DFT results

We ran r²SCAN on Gd$_{2}$OSe$_{2}$ (space group #62) and found that its a-axis hole mass m$_{h}$,a is 0.86 m₀, its c-axis hole effective mass is 1.3 m₀ and its hole effective mass along b is 2.5 m₀.
We ran r²SCAN on GdNiP (space group P63/mmc) and found that its plasma frequency is 3.37 eV, its square root of the mean-square Fermi velocity is 4.56 ×10⁵ m/s, its resistivity–mean free path product (ρλ) is 20.8 ×10⁻¹⁶ Ω m², its smallest principal plasma frequency is 2.16 eV, its largest principal plasma frequency is 3.83 eV and its resistivity × MFP along the best axis is 16.8 ×10⁻¹⁶ Ω m².
We ran r2SCAN+U on RaCu$_{3}$O$_{4}$ (space group #65) and found that its V/N is 15.8 Å3/atom.
When C$_{4}$H$_{10}$BrNO (space group #14) is calculated with r2SCAN+rVV10 shifted to the HSE06 gap, the zero-frequency electronic refractive index is 1.65, the electronic part of the relative permittivity (ε$_{el}$) is 2.71, the real refractive index (589 nm) is 1.67, the long-wavelength Δn is 0.028, the optical birefringence at 589 nm is 0.030 and the Abbe's number is 49.
We ran HSE on Rb2KVI6 (space group R-3) and found that its calculated band-gap energy is 1.99 eV.
When SrY$_{3}$Rh$_{8}$ (space group #160) is calculated with r²SCAN, the main component V$_{zz}$ of the EFG tensor at Sr is -0.21 ×10²¹ V/m², the asymmetry parameter of the electric field gradient at Sr is 0.00, the unsigned quadrupole coupling constant (QCC) of Sr is 1.51 MHz and the frequency of the uppermost Sr NQR line is 0.252 MHz.
When BaMgIrGa$_{2}$ (space group #123) is calculated with r²SCAN, the E$_{form}$ is -0.55 eV/atom.
When LiLaSi (space group #189) is calculated with r²SCAN, the E$_{form}$ is -0.62 eV/atom.
When ordered K$_{1.5}$Na$_{0.5}$Po (space group #72) is calculated with r2SCAN+rVV10, the convex hull distance ΔE$_{hull}$ is 36 meV atom⁻¹, the E$_{coh}$ is 2.49 eV/atom, the density is 3.85 g/cc and the formation energy with SOC is -0.961 eV/atom.
We ran r2SCAN+rVV10 on RbTlS (space group #62) and found that its minimum Tl–S interatomic distance is 2.82 Å and its minimum Rb–S interatomic distance is 3.32 Å.
When K2TlScBr6 (space group R3) is calculated with r2SCAN+rVV10, the minimum Sc–Br interatomic distance is 2.65 Å, the minimum Tl–Br interatomic distance is 3.16 Å and the minimum K–Br interatomic distance is 3.22 Å.
We ran r²SCAN on Y$_{3}$PSe$_{2}$ (space group #71) and found that its VLT (10 nm film) is 81 %, its energy width ΔE of the hyperbolic window is 0.00 eV and its ⟨ε$_{2}$^inter⟩ (800–2500 nm) is 8.5.
When Mg$_{12}$IrIn$_{6}$ (space group #148) is calculated with r²SCAN, the spectral reflectance R(λ) at 450 nm is 77 %, the spectral reflectance R(λ) at 550 nm is 77 %, the spectral reflectance R(λ) at 633 nm is 77 % and the spectral reflectance R(λ) at 650 nm is 78 %.
We ran r²SCAN on Ba$_{3}$EuIr$_{2}$O$_{9}$ (space group #15) and found that its J$_{s}$ is 0.26 T and its spin polarization at the Fermi level is 91 %.
When ZnGa$_{14}$Sn (space group #123) is calculated with r²SCAN, the E$_{form}$ is 0.16 eV/atom.
We ran r²SCAN on Rb$_{4}$Tc$_{6}$S$_{13}$ (space group #15) and found that its C$_{46}$ is 0.2 GPa.